SrLa$_{15}$Ni$_8$O$_{24}$F$_{16}$ (P1) by r²SCAN+U (remark: the magnetic order is undecided) -> net moment 0.11 μB/atom
Ba$_2$YO$_3$ (P-3m1) by r²SCAN+rVV10 -> net moment 0.00 μB/atom
Ti$_7$Ta$_5$Pd$_{16}$ (P4mm) by DFT-r2SCAN -> net moment 0.00 μB/atom
In$_2$TeSe$_2$ (I4$_1$md) by r²SCAN+rVV10 -> net moment 0.00 μB/atom
Mg2V2O7 (C2/m) by DFT-r2SCAN -> net moment 0.00 μB/atom
Sc$_8$Pt$_{24}$B (P6$_3$mc) by DFT-r2SCAN -> net moment 0.00 μB/atom
TiNb$_2$Se$_6$ (P-3m1) by r²SCAN+rVV10 (remark: the magnetic order is undecided) -> net moment 0.19 μB/atom
Ca$_3$SbO (Pm-3m) by DFT-r2SCAN -> net moment 0.00 μB/atom
Zr$_4$InN (P2/m) by DFT-r2SCAN -> net moment 0.00 μB/atom
cristobalite-type boron phosphate (I-4) by DFT-HSE06 -> net moment 0.00 μB/atom
NaCu$_3$S$_2$ (I-42d) by r²SCAN+rVV10 -> net moment 0.00 μB/atom
W$_2$NiRu (I4/mmm) by DFT-r2SCAN -> net moment 0.00 μB/atom
Zr3Au4Sn4 (Immm) by DFT-r2SCAN (remark: the magnetic order is undecided) -> net moment 0.04 μB/atom
B2 ScRh (Pm-3m) by DFT-r2SCAN -> net moment 0.00 μB/atom
Sc$_{16}$PoTe$_8$S$_{15}$ (Cmm2) by DFT-HSE06 -> net moment 0.00 μB/atom
BaSiO$_3$ (barium metasilicate) (R-3m) by DFT-r2SCAN -> net moment 0.00 μB/atom
Cs$_2$CeCuF$_6$ (Fm-3m) by r²SCAN+U (remark: the magnetic order is undecided) -> net moment 0.10 μB/atom
MgB$_{16}$N$_{16}$ (R3m) by DFT-r2SCAN -> net moment 0.00 μB/atom
Cu$_3$VTe$_2$Se$_2$ (Cmm2) by r²SCAN+rVV10 -> net moment 0.00 μB/atom
Ti$_2$SiB$_2$ (Cmmm) by DFT-r2SCAN -> net moment 0.00 μB/atom
Hf$_6$Sn$_2$C (Fm-3m) by DFT-PBEsol -> net moment 0.00 μB/atom
CsScReIr$_4$As$_2$ (P4/mmm) by DFT-r2SCAN -> net moment 0.00 μB/atom
TiAl$_3$ (titanium trialuminide) (I4/mmm) by DFT-r2SCAN -> net moment 0.00 μB/atom
SnGe$_2$Se$_6$ (I-42d) by DFT-r2SCAN -> net moment 0.00 μB/atom
CdZrO$_3$ (cadmium zirconate) (Pnma) by DFT-r2SCAN -> net moment 0.00 μB/atom
KW4N5 (P4/mmm) by r²SCAN+rVV10 -> net moment 0.00 μB/atom
NbW$_2$SeS$_4$Cl (R3m) by r²SCAN+rVV10 -> net moment 0.00 μB/atom
Zn$_3$Te$_2$Se (Cc) by r²SCAN+rVV10 -> net moment 0.00 μB/atom
Sr$_2$MgRuSi$_2$ (P4/nmm) by DFT-r2SCAN -> net moment 0.00 μB/atom
TaS$_2$ (tantalum disulfide) (P6$_3$mc) by optB86b-vdW -> net moment 0.00 μB/atom
Y$_6$SiTe$_7$ (P-1) by r²SCAN+rVV10 -> net moment 0.00 μB/atom
Lu3InO6 (Ia-3) by DFT-r2SCAN -> net moment 0.00 μB/atom